Task: estimate the GGA-PBE result for Mn3ZnN (space group Pm-3m).
Answer: calculated band gap 0.00 eV

Q: What does HSE give for Tl4SnS3 (space group P4/ncc)?
A: The calculated band gap is 0.80 eV.

Task: estimate the HSE result for H3SI (space group P63mc).
Answer: calculated band gap 5.09 eV

Task: estimate the HSE result for cubic Cs2AgBiBr6.
Answer: calculated band gap 2.07 eV
Experimentally, it has a band gap of 2.3 eV (indirect).

Task: estimate the r²SCAN result for LiTiN3 (space group C2/m).
Answer: calculated band gap 1.57 eV

Q: What does HSE give for beta-K2SO4-type Tl2SeO4?
A: The calculated band gap is 4.47 eV.

Q: What does r²SCAN give for YCrS3 (space group Pnma)?
A: The calculated band gap is 0.72 eV.

Q: What does HSE give for Cs4AuBi3 (space group P21)?
A: The calculated band gap is 0.87 eV.

Task: estimate the HSE result for Ga2GeSiS2 (space group P21/m).
Answer: calculated band gap 1.21 eV

Q: What does HSE give for LiReO4 (space group I41/a)?
A: The calculated band gap is 5.08 eV.

Q: What does r²SCAN give for Y2SiBr (space group P63/mmc)?
A: The calculated band gap is 0.00 eV.

Task: estimate the HSE result for Cs2Ti2O5 (space group C2/m).
Answer: calculated band gap 5.27 eV

Q: What does DD-r2SCANH with spin-orbit coupling give for PbHgP2Se6 (space group P21)?
A: The calculated band gap is 2.39 eV.

Q: What does r2SCAN+rVV10 give for Cs3LiHf4S10 (space group Cm)?
A: The calculated band gap is 2.06 eV.

Task: estimate the DD-RSH-CAM with spin-orbit coupling result for RbKTe2 (space group P63/mmc).
Answer: calculated band gap 2.01 eV

Task: estimate the r²SCAN result for B4C (space group Cm).
Answer: calculated band gap 3.22 eV
As measured, B4C (icosahedral, R-3m) has a band gap of 2.0 eV.

Q: What does r²SCAN give for LaMnCuGe2 (space group P4/nmm)?
A: The calculated band gap is 0.00 eV.

Q: What does r²SCAN give for Ca2NCl (space group R-3m)?
A: The calculated band gap is 2.71 eV.

Q: What does DD-r2SCANH give for LiC2O2 (space group C2/m)?
A: The calculated band gap is 5.37 eV.

Task: estimate the HSE result for P4S5 (space group P21/m).
Answer: calculated band gap 3.17 eV

Q: What does G0W0 with spin-orbit coupling give for rock-salt CsF?
A: The calculated band gap is 9.13 eV.
In the lab, CsF (Fm-3m) shows a band gap of 9.9 eV (rocksalt).

Task: estimate the GW (G0W0@r2SCAN) result for Ge2I3Br (space group R-3m) (start: r²SCAN).
Answer: calculated band gap 2.75 eV

Q: What does GW (G0W0@r2SCAN) give for La2SnBr2 (space group R-3m)?
A: The calculated band gap is 0.41 eV.

Q: What does r²SCAN give for LuPd2B2C (space group I4/mmm)?
A: The calculated band gap is 0.00 eV.